Simulation summary

[RPBE ΔSCF on r2SCAN+rVV10 geometries] Ir(111) surface with a 1/4 ML (2×2) oxygen overlayer in fcc hollow sites, surface Ir atom (bonded to 9 Ir, and to C of the adsorbate; 1.1 Å below the adsorbate-free surface's top heavy atom) beside the adsorbed product of the step Ru(EtCp)2 → C14H17Ru* + H* (Ru(EtCp)2 dissociates at a C-H bond of an ethyl's CH3), 0.98 nm⁻² coverage (remark: its lab check passed, but had no case like this; the product may have lower forms): iridium 4f7/2 electron binding energy below the Fermi level after calibration against a single experimental peak = 60.36 eV, Ir 4f7/2 core-level shift with respect to the substrate line = -0.45 eV